Calculations on a (010) slab of Ti₂Se₃ (P2₁/m) (7.0 Å film) with r²SCAN+D3(BJ) yield a computed smallest direct gap of 0.248 eV.
With HISS, we obtain for a (11-20) slab of CdZn₃Se₃Te (P3m1) (10.3 Å film) a computed smallest direct gap of 2.507 eV.
With r²SCAN+D3(BJ), we obtain for a nanosheet of In₃Ga₃S₂Te₄ (Cm) (1 layer) a computed smallest direct gap of 1.603 eV.
Calculations on the (010) surface of Ga3Al2P4Sb (Imm2) (4.0 Å film) with HISS yield a computed smallest direct gap of 1.904 eV.